DFT results

Task: estimate the r²SCAN+rVV10 result for a free-standing (-101) film of 8 cation layers cut from monoclinic (P21/c) Hf0.5Zr0.5O2 (Hf and Zr in alternate planes, with 1 × (O replaced by 2 Cl) on each face per 35 Å² cell) (remark: not checked against measurements).
Answer: surface stress along the cell's 5.21 Å edge (positive if tensile) 1.15 N/m, surface stress perpendicular to the cell's 5.21 Å edge (positive if tensile) 0.80 N/m and magnitude of the shear surface stress along the cell's 5.21 Å edge 0.01 N/m